Computed values

EV93 gives K2AuCuS2 in C2/m a calculated E_gap of 1.64 eV.
B3LYP gives AlGaPBi in Cc a calculated E_gap of 1.41 eV.
r2SCAN+D3(BJ) gives ordered Sc2S0.5Se2.5 in C2/m, #12 a calculated E_gap of 0.00 eV.
HSE06 gives La4Pd3O8 in I4/mmm, #139 ((001) biaxial strain, ε = -0.8%) a calculated E_gap of 0.00 eV.
rMS-RPBEl gives HgTaPd in P4/nmm, #129 (same cell size and shape as HgHfPd) a calculated E_gap of 0.00 eV.
HSE06 gives ordered FeAl0.5Ga0.5Ge in P4mm, #99 a calculated E_gap of 0.00 eV.
vdW-DF gives NaGeAs in R3m, #160 (same cell size and shape as NaGeP) a calculated E_gap of 0.64 eV.
HSE06 predicts that ZnLaAg2 in R-3m, #166 (same cell size and shape as MgLaAg2) has a calculated E_gap of 0.00 eV.
DSH predicts that cesium borohydride (CsBH4) in F-43m, #216 has a calculated E_gap of 9.34 eV.
LDA gives FeIr3 in P4/mmm (+0.75% biaxial strain in the (001) plane) a calculated E_gap of 0.00 eV.
vdW-DF-C09 gives CrAu4 in C2/m, #12 ((001) biaxial strain, ε = +3%) a calculated E_gap of 0.00 eV.
r2SCAN predicts that Hf2Ti2C3 in I4/mmm, #139 (same cell size and shape as Hf2Mo2C3) has a calculated E_gap of 0.00 eV.
LDA predicts that Pb3MgSe2Te2 in R3m, #160 has a calculated E_gap of 0.31 eV.
HSE06 gives ordered Pb2MgS1.5Se1.5 in C2/m, #12 (same cell size and shape as Pb4Cd2S3Se3) a calculated E_gap of 1.29 eV.
HSEsol+SOC predicts that La4Hg3Ga in R-3m has a calculated E_gap of 0.00 eV.
PBEsol predicts that ordered In0.8Al0.2N in R3m, #160 (uniaxial ε_[1-100] = -4.5%, ε⊥ = 0) has a calculated E_gap of 0.00 eV.